DFT results

[hybrid DFT (HSE06)] Sn2PtS5Se (P3m1): theoretical direct band gap = 2.014 eV
[DFT (LDA)] K2SeBr6 (#225), at 2 GPa: theoretical direct band gap = 1.643 eV
[HSE06@PBE] ordered Ga0.625Al0.375N (#8), Cm order with 58% unlike pairs: theoretical direct band gap = 4.059 eV
[PBE0] Li2La2Si3O10 (#139): theoretical direct band gap = 6.019 eV